Simulation summary

NaPdPS4 in I4/mcm | HSE | E_form: -0.71 eV atom⁻¹